As1 Co1 Te1 (Pbca) was studied in r2SCAN shifted to the HSE06 gap, where its na(589 nm) equals 5.55, its nb(589 nm) equals 5.19 and its nc(589 nm) equals 5.62.

Within r2SCAN, MgNb2Co3Sb3 (Cc) is found to have an elastic modulus c44 of 91.9 GPa, an elastic modulus c55 of 92.3 GPa, an elastic modulus c66 of 85.5 GPa, an elastic modulus c15 of -10.9 GPa, an elastic modulus c25 of 10.6 GPa and an elastic modulus c35 of -0.8 GPa.

Mg5In2Al (I4/mmm) was studied in r2SCAN, where its formation enthalpy equals -0.1 eV per atom.

Within r2SCAN+rVV10, C11H10Cl4N2Pd (P-1) is found to have an effective mass of electrons of 8.20 mₑ.

Cr1 Nb1 Si1 (P-62m) was studied in r2SCAN, where its logarithmic derivative of the magnetic moment with respect to volume equals 1.84 and its inverse volume compressibility equals 172 GPa.

Within r2SCAN, Al8 Ir4 Sc3 (Fm-3m) is found to have a Drude plasma frequency of 2.20 eV, an rms electron group velocity at EF of 2.54 ×10⁵ m/s and a bulk resistivity × electron mean free path of 28.1 ×10⁻¹⁶ Ω m².

Within r2SCAN + spin-orbit coupling, Ga1 H1 Sn1 Sr1 (P3m1) is found to have a VB spin splitting of 0.00 meV and a magnitude of the conduction-band spin splitting of 9 meV.

Al2 Li5 Zn2 (P-3m1) was studied in r2SCAN, where its small-sphere absorption in water over the 400–700 nm range equals 21 μm²/μm³ and its small-sphere absorption in water over the 700–1350 nm range equals 5.9 μm²/μm³.